Calculated properties

Compound, Symmetry, Case, Theory, Result
(10-10) La6AlSb2 surface, P-62m, 14.7 Å film, r2SCAN meta-GGA, WF 2.75 eV
(010) Cu2ZnSiO4 surface, C2/m, 7.0 Å film, r2SCAN meta-GGA, ionization potential (IP) 4.86 eV
TaCo2Al, Fm-3m, "Hg substituting for Al, 1 in 8", DFT (PBEsol), unit-cell edge length a 5.909 angstrom; average bond length at the dopant site (8 nearest neighbors) 2.648 angstrom; relative change in volume per atom 1.056 %
beta-GaSe, P63/mmc, "Pd substituting for Ga, 1 in 16", PBEsol+DMFT, max. long-lived d moment (PM state) 0.079 μ_B; maximum equal-time d-shell moment 0.717 μ_B
GeTeSe, P21/c, -, rev-vdW-DF2, enthalpy of formation -0.08 eV/atom
Cd5HgSe6, P31m, -, vdW-DF2, ΔE_mix vs. P63mc CdSe and P63mc HgSe -1.656 meV/atom
Ti2VFe, P4/mmm, -, r2SCAN meta-GGA, D(E) averaged from about 0.2 eV below to about 0.2 eV above E_F 1.061 states/eV per atom; ⟨v_F⟩ 3.190 10⁵ m/s; VRH shear modulus G 75.53 GPa; polycrystalline Young's modulus (Hill) 197.2 GPa; C11 316.5 GPa; C12 93.36 GPa
Ti5B6, Cmmm, -, r2SCAN meta-GGA, unit-cell edge length a 3.037 angstrom; b-axis length 22.21 angstrom; length of lattice vector c 3.264 angstrom
IrCo6Pt, P-6m2, "neutral nitrogen at an interstitial site, 24-atom cell, from the pure elements", r2SCAN meta-GGA, defect formation energy 0.74 eV
CuCrS2, R3m, "(11-20) surface, 6.9 Å film", AM05, WF 4.73 eV
CsVS3, P-1, "substitutional barium impurity at the cesium site, 25% Ba", DFT (PBEsol), unit-cell edge length a 5.760 angstrom; b-axis length 7.160 angstrom; length of lattice vector c 7.377 angstrom; average bond length at the dopant site (8 nearest neighbors) 3.307 angstrom; relative change in volume per atom -4.164 %
Ga5AlAs3Sb3, Pm, "Zn substituting for Ga (site 3 of 5), 1 in 10", HSE06 hybrid DFT, calculated highest occupied to lowest unoccupied eigenvalue gap 0.000 eV